DFT results

iron monoxide (P-62m) was studied in r²SCAN+U, where its total magnetic moment per atom equals 0.00 μ_B/atom.
Within HSE06, CsK2CdI5 (I4/mcm) is found to have a calculated bandgap energy of 3.50 eV.
Measurements on SrBPO5 (P3121) find a density of 3.699 g/cm³ (trigonal, X-ray density). SrBPO5 (P3121) was studied in r2SCAN, where its mass per unit volume equals 3.75 g cm⁻³, its energy above the lowest-energy combination of other phases equals -25 meV atom⁻¹ and its cohesive energy equals 6.10 eV per atom.
Within r2SCAN, K2CoMnO4 (P4mm) is found to have a mass per unit volume of 3.68 g cm⁻³, an energy above the lowest-energy combination of other phases of 121 meV atom⁻¹, a cohesive energy of 4.26 eV per atom and a density of states at the Fermi energy of 0.36 per eV per atom.